First-principles data

At the r²SCAN level, an O atom (bonded to 2 In and 1 Zn; to 3 In and 1 Zn without the defect; 2.86 Å from the defect) at an O vacancy (charge +2; the missing O was bonded to 3 In; nearest metals In at 2.0 Å, In at 2.3 Å, Zn at 3.3 Å, In at 3.3 Å and In at 3.6 Å) in amorphous In-Zn oxide (In:Zn = 2:1) (remark: such values missed their lab check; a learned potential made the glass; the structure isn't a minimum in HSE06; includes a lasting rearrangement of the glass; the sign means little, as η is near 1) shows a nuclear quadrupole coupling constant C_Q of ¹⁷O of 3.46 MHz and a quadrupolar asymmetry parameter η_Q of 0.96.
According to HSE06 on r²SCAN geometries, an O atom (bonded to 2 In and 2 Zn; 3.84 Å from the defect) (the lower in coupling of 2 such) at an O vacancy holding two H (charge +2; as one H on metal and a hydroxyl; the missing O was bonded to 3 In; nearest metals In at 1.9 Å, In at 2.3 Å, In at 2.7 Å, Zn at 3.3 Å and Zn at 3.4 Å) in amorphous In-Zn-O with In:Zn = 1:1 (remark: such values missed their lab check; a learned potential made the glass; includes a lasting rearrangement of the glass) has a nuclear quadrupole coupling constant C_Q of ¹⁷O of -1.46 MHz.